First-principles data

At the r2SCAN+rVV10 level, monoclinic CH₃N₄NaO₂ (space group P2₁/c) shows a mean Bader charge on sodium atoms of 0.89 e, a mean Bader charge on carbon atoms of 1.86 e, a mean Bader charge on oxygen atoms of -1.30 e, a mean Bader charge on nitrogen atoms of -0.48 e and a mean Bader charge on hydrogen atoms of 0.59 e. According to r²SCAN, rhombohedral O₁₂TeTm₆ (space group R-3) (remark: 4f levels left out) has a calculated energy band gap of 3.65 eV. At the r²SCAN level, ScZr3 (space group Imm2) shows a hyperbolic window width of 0.00 eV and an average interband ε₂ between 800 and 2500 nm of 44. At the r²SCAN level, Hf3PdCu2Al3 (space group P-62m) shows a mean Bader charge on hafnium atoms of 1.51 e, a mean Bader charge on palladium atoms of -3.24 e, a mean Bader charge on copper atoms of -2.35 e and a mean Bader charge on aluminum atoms of 1.14 e. According to r²SCAN, cubic CoFeGeTi (space group F-43m) has an ω_p of 3.61 eV, an RMS Fermi velocity of 4.73 ×10⁵ m/s and a product of resistivity and mean free path of 18.5 ×10⁻¹⁶ Ω m². At the r²SCAN level, monoclinic Ca₃Ga₈Pd₃ (space group C2/m) shows a real relative permittivity (n² − k²) at 633 nm of -6.8 and an imaginary relative permittivity (2nk) at 633 nm of 24. At the r²SCAN level, orthorhombic Au₄Pt (space group Cmmm) shows an Im ε_inter at ħω = 3 eV of 9.5 and an Im ε_inter at ħω = 5 eV of 6.2. According to r2SCAN+rVV10, triclinic C₉H₁₄Br₂O₂ (space group P-1) has a bulk modulus of 11 GPa. At the r²SCAN level, BaMgGa2Al2 (space group P-3m1) shows a partial DOS of Ba 5d states at E_F per eV and Ba atom of 0.69, a partial DOS of Ga 4s states at E_F per eV and Ga atom of 0.071, a partial DOS of Ga 4p states at E_F per eV and Ga atom of 0.52 and a partial DOS of Al 3p states at E_F per eV and Al atom of 0.29. According to r2SCAN+rVV10, cubic Fr₂LiCmI₆ (space group Fm-3m) has a m_e* (DOS) of 19 mₑ, an effective density of states for electrons at T = 300 K of 2.1e+21 per cm³, a splitting between the lowest CB and the next like-spin CB of 0.08 eV, an effective mass of a hole (m*_h) of 1.3 mₑ, a hole DOS mass m_dh of 5.1 mₑ and a N_V (300 K) of 2.9e+20 per cm³. According to r²SCAN, triclinic F₈HgKPd₂ (space group P-1) has a net magnetic moment μ of 0.08 μB/atom. According to r²SCAN, hexagonal AsC₂InMn₄ (space group P-6m2) has a mean Bader charge on manganese atoms of 0.90 e, a mean Bader charge on indium atoms of -0.17 e, a mean Bader charge on carbon atoms of -1.40 e and a mean Bader charge on arsenic atoms of -0.64 e.